Calculated properties

Calculations on P on the Si site at the (110) twin boundary in MnP-type NiSi (substitutional at a Si site 1.0 Å from the GB plane, one solute per 0.68 nm²) with r2SCAN (remark: not checked against measurements) yield a solute segregation energy, referenced to a substitutional site in bulk NiSi (negative values favour segregation) of -0.09 eV.